Calculated properties

Within PBEsol on HSE06 geometries, a defect pair of a substitutional C atom and an interstitial Cr atom in diamond cubic silicon in Fd-3m, no. 227 (charge 0, spin 2, about Cs symmetry, nucleus: Si with 4 Si at 2.31 to 2.39 Å and 1 Cr at 2.57 Å, 2.57 Å from the atom with the most spin) (remark: the isotropic part lacks core polarization) is found to have an isotropic ²⁹Si hyperfine coupling a of 5.97 MHz and an axial ²⁹Si hyperfine coupling b (A∥ = a + 2b) of 0.42 MHz.
A defect pair of a vacant Si site and an interstitial F atom in 4H-silicon carbide (4H polytype, charge 0, spin 3/2, on the hexagonal site of Si, about Cs symmetry, nucleus: Si with 4 C at 1.84 to 1.89 Å, 1.84 Å from the atom with the most spin, mean of 5 alike) was studied in r2SCAN on HSE06 geometries (remark: a state with opposed spins is lower; not HSE06's ground state; the isotropic part lacks core polarization), where its isotropic ²⁹Si hyperfine coupling a equals 11.6 MHz and its axial ²⁹Si hyperfine coupling b (A∥ = a + 2b) equals 0.14 MHz.